formula  case  functional  remark  result
gas-phase InH3(C2H4) fragmentation yielding InH3 and C2H4  -  PBE0-D3(BJ)//ωB97X-D3(BJ)  not checked against measurements  dissociation energy at 0 K 0.35 eV
ZB GaAs  H_i-V_As pair, charge -1, spin 1/2, about C1 symmetry, nucleus: Ga with 1 H at 1.58 Å and 3 As at 2.44 to 2.47 Å, 3.92 Å from the atom with the most spin  HSE06  this charge is never the stable one; the isotropic part lacks core polarization  gallium-69 contact hyperfine constant 124 MHz; dipolar hyperfine coupling T(⁶⁹Ga) (A∥ = A_iso + 2T) 7.60 MHz
thermal ALD of Al3Ta on Al-terminated Al3Ta(110) from TaCp(CO)4, then Al(C2H5)3  doses: 10 Pa for 2 s then 100 Pa for 10 s, with 5 s purges  a mean-field microkinetic model on r²SCAN+rVV10//rev-vdW-DF2 (worse than guessing on published processes)  this model missed its lab check; the model has no sink for the precursor's carbon, so any that stays limits growth; no growth of Al3Ta, with solid TaC favoured; that may be false, as this functional puts deposition too far uphill  net number of Al atoms deposited per unit area per cycle at 100 °C 0.00 atoms/nm²; net number of Ta atoms deposited per unit area per cycle at 100 °C 0.00 atoms/nm²
amorphous SiO2 surface at a coverage of 4.1 OH per nm²  F atom (in FN; bonded to N; accepting an H bond from O) of reacted NF3 (split into FNO (with O from the slab, with no bond to the surface) and 2 × F (on Si)), 0.69 nm⁻² coverage  r²SCAN ΔSCF on r²SCAN+rVV10 geometries  not checked against measurements; one small patch, and a learned potential made the glass; the surface is metastable, as it has a lower form; other products may be lower  initial-state component of the F 1s binding energy shift with respect to F bound to N in gaseous NF3 -2.24 eV
amorphous oxide of In and Ga in the atomic ratio 1:2  O atom (bonded to 3 Ga at 1.83 to 2.02 Å), undefected host, quenched structure no. 2  HSE06 on r²SCAN geometries  such values missed their lab check; a learned potential made the glass  ¹⁷O NMR quadrupolar coupling parameter C_Q -6.17 MHz
gas-phase dissociation PdCp(OH)⁺ → PdCp + OH⁺  -  ωB97M-V//ωB97X-D3(BJ)  not checked against measurements; a structure keeps a stray imaginary mode  energy change on dissociation at 0 K 8.04 eV
clean W(110)  bis(tert-butylimido)bis(dimethylamido)molybdenum adsorbed on a full inhibitor layer of (dimethylamino)trimethylsilane (bound by SiMe3(NMe2) → SiC5H14N* + ½ H2; 2.0 per nm²), less one molecule per cell,, lateral cell area 1.48 nm², under 10 Pa of gas  transition-state theory on optB88-vdW//r²SCAN+rVV10  not checked against measurements; the inhibitors move aside, over an unknown barrier; with estimated vibrations  log₁₀ of the equilibrium fractional surface coverage of the undissociated molecule at 250 °C, reactions excluded 0.0
amorphous oxide of Ga and Zn in the atomic ratio 1:2  Ga atom (neighbours O at 1.89, 1.96, 1.98 and 2.08 Å; H at 1.63 Å; nearest metal Ga at 2.96 Å; 1.63 Å from the defect) at an O vacancy holding one H (charge -1; as H on metal; the missing O was bonded to 1 Ga and 3 Zn; nearest metals Zn at 1.5 Å, Zn at 1.6 Å, Zn at 1.8 Å, Zn at 2.0 Å and Zn at 3.3 Å)  r2SCAN  not checked against measurements; a learned potential made the glass; metals trap two of the electrons, and in HSE06 such forms are almost never as stable as charge +1; without the cell's charged background, about 0.2 eV higher per unit of positive charge; with the core hole its sign may differ  initial-state ΔBE(Ga 1s) vs. the Ga mean in the defect-free film 0.23 eV; initial-state contribution to the Ga 1s binding energy shift, referenced to the same atom with no defect present 0.09 eV